First-principles data

Co3RhO8 [No. 166]
functional: DFT-r2SCAN
remark: doubtful
average DOS within approximately ±0.4 eV of the Fermi level: 0.650 states/eV per atom
spin polarization around the Fermi energy: -28.30 %
largest atomic spin magnetic moment: 0.712 μ_B